1. AsO3Y (space group R3m, no. 160): DFT-r2SCAN formation energy per atom -2.59 eV/atom
2. Ag-Ni-In compound Ag2Ni3In (space group R-3m, no. 166): PET-OMat-S (machine-learned potential) formation energy per atom 0.11 eV/atom
3. potassium tin tantalum oxide K2SnTaO6 (space group Fm-3m, no. 225): SevenNet-l3i5 (machine-learned potential) formation energy per atom -2.03 eV/atom
4. BGe2P (space group I-42d, no. 122): r2SCAN+SOC (remark: doubtful: it includes the strain energy of another functional's geometry) formation energy per atom -0.02 eV/atom
5. ordered In0.2Ga0.8Bi (space group I-4m2, no. 119): SevenNet-l3i5 (machine-learned potential) formation energy per atom 0.03 eV/atom
6. zirconium copper germanide Zr3Cu4Ge2 (space group P-62m, no. 189): DFT-r2SCAN formation energy per atom -0.53 eV/atom
7. HfMo3S7Te (space group P3m1, no. 156): DFT (LDA) formation energy per atom -1.18 eV/atom
8. HfZr5C3N3 (space group P3m1): MACE-MPA-0 (machine-learned potential) formation energy per atom -1.24 eV/atom
9. magnesium gallium hafnium oxide MgGa2HfO6 (space group R3, no. 146): AM05 (remark: doubtful: it includes the strain energy of another functional's geometry) formation energy per atom -2.48 eV/atom
10. BaScAgTeSe2 (space group Cmc21): r2SCAN+D3(BJ)-ATM formation energy per atom -1.57 eV/atom
11. hafnium titanium sulfide Hf2TiS6 (space group C2/m, no. 12): optB88-vdW (remark: doubtful: it includes the strain energy of another functional's geometry) formation energy per atom -1.69 eV/atom
12. LaPdZnPb2 (space group I-4m2): DFT-PBEsol formation energy per atom -0.36 eV/atom